crystal & case & theory & remark & log10 of the uptake rate ratio of Ru(0001) to SiO2 at 150 °C & log10 of the uptake rate ratio of Ru(0001) to SiO2 at 250 °C \\
\hline
bare Ru(0001) versus amorphous SiO2 with 4.1 OH per nm² & initial uptake of tricarbonyl(trimethylenemethane)ruthenium after the inhibitor butylphosphonic acid (100 Pa; a layer with a one-molecule gap in each cell wherever it stays), precursor at 10 Pa & transition-state theory on rev-vdW-DF2//r2SCAN+rVV10 (no better than guessing on published processes) & this method missed its lab check on sticking probabilities; first steps on ideal surfaces, not a film's selectivity; one patch of a glass that a learned potential made; the reference surface relaxed to a lower form; the slab has a lower form; this approach missed its lab check on selectivity; uptake on Ru(0001) is rough; uptake on SiO2 may be too high & -9.6 & -7.7 \\